DFT results

Task: estimate the a thermal average over PBEsol's bands (fitted to HSE06's) result for TlLaS₂ in R3̄m, No. 166 (carriers: holes).
Answer: holes' conductivity mass on HSE06's bands 0.400 mₑ

Task: estimate the a thermal average over PBEsol's bands (fitted to HSE06's, with spin-orbit coupling) result for ZrI₂ in P6₃/mmc, No. 194 (carriers: holes).
Answer: holes' conductivity mass on HSE06's bands 0.469 mₑ

Q: What does a thermal average over PBEsol's bands (fitted to HSE06's, with spin-orbit coupling) give for c-Zr3N4 in I-43d (carriers: holes)?
A: The holes' conductivity mass on HSE06's bands is 0.814 mₑ.

Q: What does a thermal average over PBEsol's bands (fitted to HSE06's, with spin-orbit coupling) give for InAl₃Sb₄ in P3m1, No. 156 (carriers: holes)?
A: The holes' conductivity mass on HSE06's bands is 0.282 mₑ.

Task: estimate the a thermal average over PBEsol's bands (fitted to HSE06's) result for TmTh2Pt2AgSn3 in P3m1 (carriers: holes).
Answer: holes' conductivity mass on HSE06's bands 0.425 mₑ

Task: estimate the a thermal average over PBEsol's bands (fitted to HSE06's) result for GaSiAsSe in P-3m1.
Answer: holes' conductivity mass on HSE06's bands 0.325 mₑ

Task: estimate the a thermal average over PBEsol's bands (fitted to HSE06's, with spin-orbit coupling) result for wurtzite BeTe in P63mc (carriers: holes).
Answer: holes' conductivity mass on HSE06's bands 0.388 mₑ

Task: estimate the a thermal average over PBEsol's bands (fitted to HSE06's, with spin-orbit coupling) result for Be₅Te₄S in I4̄, No. 82 (carriers: holes).
Answer: holes' conductivity mass on HSE06's bands 0.578 mₑ